{"compound": "bare Cu(111)", "system": "Cl atom (bonded to Mo) of intact adsorbed MoCl5, coverage 1.14 per nm²", "method": "r2SCAN on r2SCAN+rVV10 geometries", "Bader atomic charge q(Cl) in the electronic ground state [e]": -0.50}
{"compound": "bare monoclinic HfO2(-111)", "system": "Cl atom (bonded to Si; Cl-Si 2.11 Å) of intact adsorbed SiCl4, coverage 0.76 per nm²", "method": "r2SCAN on r2SCAN+rVV10 geometries", "remark": "at best metastable, as a reacted form is lower", "Bader atomic charge q(Cl) in the electronic ground state [e]": -0.74, "Bader atomic charge q(Cl) in the core-hole final state, hole charge counted [e]": 0.01, "Bader electrons gained by the adsorbate upon core-hole creation (overestimates the charge transfer)": 0.14}
{"compound": "Ru(0001) surface with a 1/4 ML p(2×2) oxygen adlayer in hcp hollow sites", "system": "Cl atom (bonded to Mo, and to Ru of the surface; one of 2 alike) of intact adsorbed MoCl5, θ = 0.99 nm⁻²", "method": "r2SCAN on r2SCAN+rVV10 geometries", "remark": "at best metastable, as a reacted form is lower", "Bader atomic charge q(Cl) in the electronic ground state [e]": -0.50, "Bader atomic charge q(Cl) in the core-hole final state, hole charge counted [e]": 0.01, "Bader electrons gained by the adsorbate upon core-hole creation (overestimates the charge transfer)": 0.65}
{"compound": "clean α-Al2O3(0001)", "system": "Cl atom (bonded to Si; one of 4 alike) of intact adsorbed Si2Cl6, θ = 0.73 nm⁻²", "method": "r2SCAN on r2SCAN+rVV10 geometries", "remark": "at best metastable, as a reacted form is lower", "Bader atomic charge q(Cl) in the electronic ground state [e]": -0.71, "Bader atomic charge q(Cl) in the core-hole final state, hole charge counted [e]": 0.01, "Bader electrons gained by the adsorbate upon core-hole creation (overestimates the charge transfer)": 0.09, "initial-state ΔBE(Cl 2p3/2) range across like atoms (max − min) [eV]": 0.06}
{"compound": "(110) surface of molybdenum with a 2×1 superstructure of oxygen in threefold hollows at half-monolayer coverage", "system": "Cl atom (in AlCl2; bonded to Al; Cl-Al 2.08 Å) of reacted AlCl3 (split into AlCl2 (on O) and Cl (on Mo)), θ = 0.89 nm⁻²", "method": "r2SCAN on r2SCAN+rVV10 geometries", "remark": "other products may be lower", "Bader atomic charge q(Cl) in the electronic ground state [e]": -0.80, "Bader atomic charge q(Cl) in the core-hole final state, hole charge counted [e]": 0.01, "Bader electrons gained by the adsorbate upon core-hole creation (overestimates the charge transfer)": 0.29}
{"compound": "β-Si3N4(0001) (6.0 NH2/nm², 6.0 NH/nm²)", "system": "Cl atom (bonded to 3 F, and to N of the surface) of intact adsorbed ClF3, θ = 0.67 nm⁻²", "method": "r2SCAN on r2SCAN+rVV10 geometries", "remark": "at best metastable, as a reacted form is lower", "Bader atomic charge q(Cl) in the electronic ground state [e]": 1.04}
{"compound": "bare NiSi(010), in the setting Pnma, whose b is the shortest axis", "system": "Cl atom (bonded to Si of the surface) of reacted TiCl4 (split into Cl3Ti (on Ni and Si) and Cl (on Si)), coverage 0.89 per nm²", "method": "r2SCAN on r2SCAN+rVV10 geometries", "remark": "the thin slab distorts; the surface is metastable, as it has a lower form; other products may be lower", "Bader atomic charge q(Cl) in the electronic ground state [e]": -0.75, "Bader atomic charge q(Cl) in the core-hole final state, hole charge counted [e]": -0.07, "Bader electrons gained by the adsorbate upon core-hole creation (overestimates the charge transfer)": 0.45}
{"compound": "clean (001)-oriented C54 TiSi2 surface", "system": "Cl atom (in Cl2Si2; bonded to Si; one of 2 alike) of reacted Si2Cl6 (split into Cl2Si2 (on Si and Ti), 3 × Cl (on Ti) and Cl (on Si and Ti)), θ = 0.64 nm⁻²", "method": "r2SCAN on r2SCAN+rVV10 geometries", "remark": "the thin slab distorts; the surface is metastable, as it has a lower form; other products may be lower", "Bader atomic charge q(Cl) in the electronic ground state [e]": -0.73, "Bader atomic charge q(Cl) in the core-hole final state, hole charge counted [e]": -0.06, "Bader electrons gained by the adsorbate upon core-hole creation (overestimates the charge transfer)": 0.86, "initial-state ΔBE(Cl 2p3/2) range across like atoms (max − min) [eV]": 0.09}
{"compound": "dimerized Si(100) (2×1) with a monolayer of F, one on each dimer atom", "system": "Cl atom (in AlCl2; bonded to Al; Cl-Al 2.13 Å) of reacted AlCl3 (split into AlCl2F (with F from the slab, on F) and Cl (on Si)), θ = 0.85 nm⁻²", "method": "r2SCAN on r2SCAN+rVV10 geometries", "remark": "other products may be lower", "Bader atomic charge q(Cl) in the electronic ground state [e]": -0.78, "Bader atomic charge q(Cl) in the core-hole final state, hole charge counted [e]": -0.01, "Bader electrons gained by the adsorbate upon core-hole creation (overestimates the charge transfer)": 0.16}
{"compound": "ZrO2(-111) (monoclinic, clean surface)", "system": "Cl atom (bonded to O of the surface) of reacted Cl2 (split into Cl (on O) and Cl (on Zr)), θ = 0.75 nm⁻²", "method": "r2SCAN on r2SCAN+rVV10 geometries", "remark": "other products may be lower; less sure, as electrons probably drifted into a level that the hole pulls down", "Bader atomic charge q(Cl) in the core-hole final state, hole charge counted [e]": 0.56, "Bader electrons gained by the adsorbate upon core-hole creation (overestimates the charge transfer)": 0.60}
{"compound": "α-quartz SiO2(10-10) with 7.6 vicinal silanols per nm²", "system": "Cl atom (in Cl3Hf; bonded to Hf; accepting an H bond from O; one of 3 alike) of the adsorbed product of the step O-H* + HfCl4 → O-HfCl3* + HCl, θ = 0.76 nm⁻²", "method": "r2SCAN on r2SCAN+rVV10 geometries", "remark": "the product may have lower forms", "Bader atomic charge q(Cl) in the electronic ground state [e]": -0.66, "Bader atomic charge q(Cl) in the core-hole final state, hole charge counted [e]": 0.07, "Bader electrons gained by the adsorbate upon core-hole creation (overestimates the charge transfer)": 0.17, "initial-state ΔBE(Cl 2p3/2) range across like atoms (max − min) [eV]": 0.07}
{"compound": "Pt", "space_group": "Fm-3m, No. 225", "system": "interstitial chlorine (Cl(i)), most favorable position, Cl 4-fold coordinated by Pt", "method": "r2SCAN", "remark": "run without spin, though r2SCAN would give the crystal moments", "q_Bader(Cl) [e]": -0.16, "Cl Bader volume [Å3]": 11.4}